DFT results

PoSe3 (space group Im-3m) (+1.5% biaxial strain in the (001) plane) was studied in MS0, where its density of states within about 0.2 eV of the Fermi energy equals 0.576 states/eV per atom, its mean Fermi velocity ⟨vF⟩ equals 12.47 10⁵ m/s and its mean in-plane stress (negative in compression) equals 1.883 GPa.
Within r2SCAN meta-GGA, Ca2N2Cl (space group C2/c) is found to have a density of states within about 0.2 eV of the Fermi energy of 0.314 states/eV per atom.
BaAu2 (space group P6/mmm) was studied in DFT (PBEsol), where its density of states within about 0.2 eV of the Fermi energy equals 0.325 states/eV per atom, its mean Fermi velocity ⟨vF⟩ equals 6.802 10⁵ m/s, its arithmetic mean of the Voigt and Reuss shear moduli equals 18.05 GPa, its E_VRH equals 48.69 GPa, its stiffness matrix element C11 equals 102.7 GPa and its stiffness matrix element C12 equals 74.44 GPa.
PbCrF6 (space group R-3m) was studied in optB88-vdW+U, where its density of states within about 0.2 eV of the Fermi energy equals 0.550 states/eV per atom, its spin polarization ratio near the Fermi energy equals 100 % and its maximum atom-resolved spin moment equals 2.173 Bohr magnetons.
Within r2SCAN+rVV10, BaPbTa2S6 (space group P4/mmm) (remark: doubtful) is found to have a density of states within about 0.2 eV of the Fermi energy of 0.298 states/eV per atom.
PtCu6In (space group P-6m2) was studied in r2SCAN-L, where its density of states within about 0.2 eV of the Fermi energy equals 0.340 states/eV per atom.
A15 Nb3Te was studied in r2SCAN meta-GGA, where its density of states within about 0.2 eV of the Fermi energy equals 0.493 states/eV per atom.
Y2Zn2In (space group P4/mbm) was studied in HSEsol (remark: doubtful), where its density of states within about 0.2 eV of the Fermi energy equals 0.491 states/eV per atom.
MoCuAl2 (space group P4/mmm) (-2.4% (100) biaxial strain) was studied in rSCAN, where its density of states within about 0.2 eV of the Fermi energy equals 0.572 states/eV per atom, its mean Fermi velocity ⟨vF⟩ equals 3.768 10⁵ m/s, its E_strained − E_unstrained equals 11.20 meV atom⁻¹ and its mean in-plane stress (negative in compression) equals -5.905 GPa.
Within r2SCAN meta-GGA, AgPd2Sn4 (space group R-3m) (lattice parameters set to AgCu2Sn4 values) (remark: doubtful) is found to have a density of states within about 0.2 eV of the Fermi energy of 0.330 states/eV per atom.
Ti5C2N3 (space group Immm) (+3% (001) biaxial strain) was studied in HSE06 hybrid DFT, where its density of states within about 0.2 eV of the Fermi energy equals 0.279 states/eV per atom, its E_strained − E_unstrained equals 33.55 meV atom⁻¹ and its mean in-plane stress (negative in compression) equals 18.01 GPa.
Within r2SCAN meta-GGA, tetragonal Mo2B (space group I4/mcm) (+3% biaxial strain parallel to (100), zero out-of-plane strain) is found to have a density of states within about 0.2 eV of the Fermi energy of 0.657 states/eV per atom, an E_strained − E_unstrained of 44.40 meV atom⁻¹ and a mean in-plane stress (negative in compression) of 18.27 GPa.
Within HSE06 hybrid DFT, MoRu6Co3 (space group P3m1) (+3% (10-10) biaxial strain) (remark: doubtful: the cells may be in different spin or electronic states, so their differences needn't come from the stated change) is found to have a density of states within about 0.2 eV of the Fermi energy of 0.580 states/eV per atom, a spin polarization ratio near the Fermi energy of -4.41 % and a maximum atom-resolved spin moment of 2.212 Bohr magnetons.
Within TPSS, Al4NSb3 (space group Cm) is found to have a density of states within about 0.2 eV of the Fermi energy of 0.124 states/eV per atom.
Ag5Al2 (space group I4/mmm) (at 2.5 GPa) was studied in PBEsol+SOC, where its density of states within about 0.2 eV of the Fermi energy equals 0.228 states/eV per atom.
Ta2Co (space group I4/mcm) (+2% (110) biaxial strain) was studied in TM (remark: doubtful: the average over energy may be far from the value at the Fermi level itself, and can even change the other way), where its density of states within about 0.2 eV of the Fermi energy equals 0.897 states/eV per atom.
Within LDA (VWN), B2 NiMn (space group Pm-3m) is found to have a density of states within about 0.2 eV of the Fermi energy of 0.865 states/eV per atom, a mean Fermi velocity ⟨vF⟩ of 3.139 10⁵ m/s, a spin polarization ratio near the Fermi energy of -54.83 % and a maximum atom-resolved spin moment of 3.329 Bohr magnetons.
Within BEEF-vdW, Pb2CaNBi (space group P4/mmm) is found to have a density of states within about 0.2 eV of the Fermi energy of 0.365 states/eV per atom.
Within PBEsol+SOC, RuGe (space group P6/mmm) (on the lattice of FeGe) is found to have a density of states within about 0.2 eV of the Fermi energy of 1.175 states/eV per atom, a maximum atom-resolved spin moment of 0.313 Bohr magnetons and a magnitude of the largest atomic orbital magnetic moment of 0.012 Bohr magnetons.
Within BEEF-vdW, B19 WIr (space group Pmma) is found to have a density of states within about 0.2 eV of the Fermi energy of 0.654 states/eV per atom and a mean Fermi velocity ⟨vF⟩ of 5.256 10⁵ m/s.
RuCu2O5 (space group I4mm) was studied in DFT-LDA, where its density of states within about 0.2 eV of the Fermi energy equals 0.310 states/eV per atom.
Within DFT (PBEsol), oP10-FeB4 (+1.5% (001) biaxial strain) is found to have a density of states within about 0.2 eV of the Fermi energy of 0.390 states/eV per atom, an E_strained − E_unstrained of 5.965 meV atom⁻¹ and a mean in-plane stress (negative in compression) of 8.961 GPa.
La3Ni2N3P2 (space group I4/mmm) was studied in MS-PBEl, where its density of states within about 0.2 eV of the Fermi energy equals 0.309 states/eV per atom.
Mn4Se3S (space group P-43m) was studied in DFT-LDA (remark: not the ground state), where its density of states within about 0.2 eV of the Fermi energy equals 0.690 states/eV per atom, its spin polarization ratio near the Fermi energy equals -33.07 % and its maximum atom-resolved spin moment equals 3.970 Bohr magnetons.